First-principles data

formula	space group	functional	arithmetic mean of the Voigt and Reuss shear moduli [GPa]	aggregate Young's modulus Y (VRH) [GPa]	polycrystalline Poisson's ratio ν (Hill average)	aggregate compressional wave velocity VP [km s⁻¹]	isotropic aggregate VS [km s⁻¹]	θD from elastic constants [K]
orthorhombic MnFePtNi	Pmmm, No. 47	PET-OMat-S (machine-learned potential)	114.1	295.8	0.297	5.574	2.997	436.1